According to PBEsol, Cs2LiSb in Cmcm, #63 has an atomic volume of 41.8 Å³/atom.
At the PBEsol level, the (010) surface of Au6Ag2Ge in Cmmm (7.0 Å film) shows a surface energy γ of 1.07 J/m².